* Pm-3m TiRu(110) on Im-3m W(110): r²SCAN+rVV10 ideal work of separation 6.48 J/m^2, minimum atom–atom distance between film and substrate 2.67 angstrom, work function difference (TiRu minus W) -0.483 eV
* F-43m LuNiSb(100) on Fd-3m Si(100), fit 2: r²SCAN+rVV10 ideal work of separation 2.25 J/m^2, minimum atom–atom distance between film and substrate 2.21 angstrom, interface dipole (ID) -1.13 eV
* tetragonal BaTiO<sub>3</sub>(100) covered by L21 Co<sub>2</sub>FeSi(100), lattice match 2: r²SCAN+rVV10 (remark: this method failed a lab check: work of separation) ideal work of separation 3.40 J/m^2
* In<sub>x</sub>Al<sub>1−x</sub>P (x = 0.875)/MgS<sub>1−x</sub>Te<sub>x</sub> (x = 0.1875), pseudomorphic on InP(110): HSE06+SOC (remark: this method failed a lab check: barrier for electrons) barrier height for electrons going from In<sub>0.875</sub>Al<sub>0.125</sub>P to MgS<sub>0.8125</sub>Te<sub>0.1875</sub> 0.685 eV